According to PBE0-D3(BJ)//ωB97X-D3(BJ), the gas-phase ligand exchange Rh(hfac)(CO)2 + AlH(CH3)2 → RhH(CO)2 + Al(hfac)(CH3)2 (hfac: hexafluoroacetylacetonate) (remark: not checked against measurements) has a transition-state enthalpy at 298 K (relative to the separated reactants, singlet path, step 2 of 2) of -120.1 kJ/mol.
At the transition-state theory on r²SCAN+rVV10 level, the etch step F2(g) → F (on its neighbour Si) + F (on the site's own Si), with the surface's Si-Si and Si-Si (the named bond) parted, and Si-Cl formed (the first reaction of F2 near the Si-Si back bond of (*Si)2SiCl2; once the site has reacted with 1 Cl2) on Si(111), with one Cl on each top Si atom (1.15 nm² cell) (remark: this method missed its lab check on barriers; a structure isn't fully relaxed; an adsorbed atom starts beneath the surface; another bond may react more easily; includes the strain of a crowded layer) shows a log10 of the rate of crossing the barrier in s⁻¹ (from the gas at 1 Torr, per free site, 25 °C) of -3.0, a log10 of the rate of crossing the barrier in s⁻¹ (from the gas at 1 Torr, per free site, 250 °C) of -0.2, a log10 of the rate of crossing the barrier in s⁻¹ (from the gas at 1 Torr, per free site, 600 °C) of 1.5 and a log10 of the rate constant of crossing the barrier in s⁻¹ (from the adsorbed state, 25 °C) of 4.2.
According to LAK on r²SCAN geometries, an In atom (bonded to 6 O; to 5 O without the defect; 3.65 Å from the defect) at an O vacancy (charge +2; the missing O was bonded to 1 In and 3 Zn; nearest metals Zn at 1.9 Å, Zn at 2.4 Å, Zn at 2.4 Å, In at 2.6 Å and Zn at 3.1 Å) in amorphous oxide with a metal composition of In:Ga:Zn = 2:1:2 (remark: such values missed their lab check, which had only other elements; a learned potential made the glass) has a quadrupole coupling C_Q of ¹¹⁵In of -335 MHz.
At the r²SCAN level, an In atom (bonded to 5 O; 2.82 Å from the defect) at an O vacancy (charge +2; the missing O was bonded to 1 In and 2 Ga; nearest metals Ga at 2.1 Å, Ga at 2.2 Å, In at 2.8 Å, In at 3.4 Å and In at 3.5 Å) in amorphous oxide with a metal composition of In:Ga:Zn = 3:1:1 (remark: such values missed their lab check, which had only other elements; a learned potential made the glass) shows a quadrupole coupling C_Q of ¹¹⁵In of 288 MHz and a field-gradient asymmetry η of 0.55.
According to optB88-vdW//rev-vdW-DF2, the IrF₅ adsorbate on Ir(100) (remark: the same calculation in rev-vdW-DF2 missed its lab check) has an adsorption energy (negative if bound) of -4.21 eV and a formation energy (against Ir(s), HF(g) and H2(g)) of 1.74 eV.
According to HSE06, a vanadium atom occupying an Al lattice site in Al7 N8 Sc1 (space group Cm) (alloy with ordered site occupancy, 2a crystallographic site with 4 adjacent nitrogen atoms, 1.91 Å away on average) (remark: less sure for a partly filled d or f shell; a charge may not be stable; the host's gap may be too narrow; this method missed its lab check) has a transition level above valence band (-1/-2) of 5.16 eV and a transition level below conduction band (-1/-2) of 0.18 eV.
According to r²SCAN ΔSCF on r²SCAN+rVV10 geometries, a C atom (bonded to 3 H and C; one of 2 alike) of intact adsorbed acetylacetone (enol) on bare TiN(100) (coverage 0.86 per nm²) (remark: not checked against measurements) has an initial-state part of the C 1s shift (relative to C bonded to 3 H and C in gaseous Hacac, a mean over 2 such atoms, after adding the adsorbate-free surface's work function) of -1.00 eV.
At the ωB97M-V/SMD//B3LYP-D4 with no outer waters level, the aqueous conversion of [Sc(H2PO4)2(H2O)4]⁺ (octahedral, singlet, ligand bound by 2 phosphoryl O, protonated at phosphoryl O ×4) to [Sc(H2PO4)2(H2O)4]⁺ (pentagonal bipyramidal, singlet, ligand bound by 3 phosphoryl O, protonated at phosphoryl O ×4) (ligand, in any protonation state: phosphate) (remark: not checked against measurements) shows a standard Gibbs energy change at 25 °C of 7.5 kJ/mol.
At the r²SCAN+rVV10 level, the band of the N-H stretch of hydrogen-bonded NH2 bonded to Hf and Si (the higher in wavenumber of 2 such; one mode per cell) at the reacting site before the step N-H* + N-Hf(NH2)3* → (N)2Hf(NH2)2* + NH3 (earlier: HfCl4 binds at N-H and loses Cl as HCl, then NH3 replaces the grafted group's Cl with NH2, releasing HCl (three times)) on β-Si₃N₄(0001) with 6.0 NH₂/nm² and 6.0 NH/nm² (in-plane cell area of 1.5 nm²) (remark: such values missed their lab check in r2SCAN+rVV10; rough for a hydrogen-bonded group) shows an anharmonic wavenumber (Morse estimate) of 3198 cm-1.
According to r²SCAN, Ar bound to the Al vacancy in Al3 Ru2 (space group I4/mmm) (most stable of the nonequivalent Al vacancy sites) (remark: not checked against measurements; the small cell strains the interstitial, raising its energy) has a log10 of the vacancies per host atom needed to trap half of the Ar (100 °C) of -74.1, a log10 of the vacancies per host atom needed to trap half of the Ar (400 °C) of -41.4 and a log10 of the vacancies per host atom needed to trap half of the Ar (800 °C) of -26.3.
At the HSE06 on r²SCAN geometries level, an O atom (bonded to 4 In; 3.23 Å from the defect) at an O vacancy holding one H (charge +1; as H on metal; the missing O was bonded to 1 In, 2 Ga and 1 Zn; nearest metals Ga at 1.8 Å, Zn at 1.8 Å, In at 2.2 Å, Ga at 2.9 Å and In at 3.7 Å) in amorphous oxide with a metal composition of In:Ga:Zn = 2:1:1 (remark: such values missed their lab check; a learned potential made the glass) shows a quadrupole coupling C_Q of ¹⁷O of 2.23 MHz.
According to HSE06, wurtzite GaN co-doped with Be (8.33% of cation sites) and Hf (8.33% of cation sites) (unstressed, disorder represented by a single Ga₄₀Be₄Hf₄N₄₈ quasirandom cell) (remark: not checked against measurements) has an electromechanical coupling kt² of 2.6 %.